Computed values

rutile TiO2 with 2 Y for Ti and 1 O vacancy in 8 formula units, lowest arrangement found, (110) film at +2% biaxial strain, space group Imm2 by DFT-PBEsol (remark: not checked against measurements; for one orientation of the dopants) => lowest zone-center optical phonon frequency of the 23-atom cell without LO-TO splitting 63 1/cm, ω$_{max}$(Γ) (optical modes, 23-atom cell, no LO-TO splitting) 793 1/cm
gas-phase EI fragmentation CHF=CF + e⁻ → [C$_{2}$F$_{2}$]⁺ + H + 2e⁻, parent molecule: 1,2-difluorovinyl radical by PBE0-D3(BJ)//ωB97X-D3(BJ) (remark: not checked against measurements) => E$_{th}$ (thermochemical, 0 K) 13.60 eV
interstitial O in amorphous In-Ga-Zn oxide (In:Ga:Zn = 1:3:6), at a site where it rests at charge 0 as a peroxide ion, with O bonded to Zn at 1.96 Å, Zn at 1.98 Å, and O bonded to Zn at 2.01 Å, Zn at 2.07 Å, Fermi level at the conduction band minimum, against ½O2 by hybrid DFT (HSE06) (remark: a learned potential made the glass; not checked against measurements, and a related check on crystals missed; one site in one model) => charged-state formation energy (q = -2) -1.40 eV
gaseous CH3Si(O)(CH3)OSi(CH3)2OCH3 by ωB97M-V//ωB97X-D3(BJ) (remark: not checked against measurements) => adiabatic electron affinity EA_ad 3.37 eV
O-doped wurtzite Al$_{0.75}$Sc$_{0.25}$N with O on 6.25% of anion sites and charge-compensating vacancies on 2.08% of cation sites, (0001) film, +2% biaxial strain, one Al$_{35}$Sc$_{12}$N$_{45}$O$_{3}$ SQS by r2SCAN+rVV10 (remark: not checked against measurements) => longitudinal bulk acoustic wave velocity along the c axis, open circuit 8.96 km/s
the gas-phase dissociation SiOCl → SiO + Cl by PBE0-D3(BJ)//ωB97X-D3(BJ) (remark: not checked against measurements) => bond dissociation energy (BDE) at 0 K 2.07 eV
amorphous SiO$_{2}$ with a methylated surface, used as a model of SiOCH, having 2.8 Si-CH$_{3}$ and 1.4 OH per square nanometer, reaction SiMe3(NHSiMe3) → hmds* + H* (by N-H scission, opening one of the surface's Si-O bonds; SiMe3(NHSiMe3) = hexamethyldisilazane), supercell area 1.45 nm², p$_{gas}$ = 10 Pa by transition-state theory on rev-vdW-DF2//r2SCAN+rVV10 (remark: this method missed its lab check on sticking probabilities; a higher saddle may lie on the way; one patch of a glass that a learned potential made; the saddle may be that of another motion; the slab may have a lower form; with estimated vibrations) => log10(k/s⁻¹) from the adsorbed state at 250 °C -8.4
hydrolysis of the Ge-H bond of Ge(SiH$_{3}$)F$_{2}$-H (SiGe cluster model) in water, +3 explicit H2O, pure H2O, associative by ωB97M-V/SMD//B3LYP-D4 (remark: this method missed its lab check) => reactant complex (RC) electronic energy relative to infinitely separated reactants -29.3 kJ/mol, electronic energy ΔE of transition state 1 (hydrogen transfer and Ge–O bond formation) referenced to the free reactants 12.3 kJ/mol, electronic energy of the intermediate adduct with respect to the isolated reactants -17.8 kJ/mol, electronic energy of the second transition state (Ge–H bond breaking with hydrogen transfer) with respect to the isolated reactants 81.1 kJ/mol, ΔE$_{elec}$ of the product complex vs. separated reactants -30.1 kJ/mol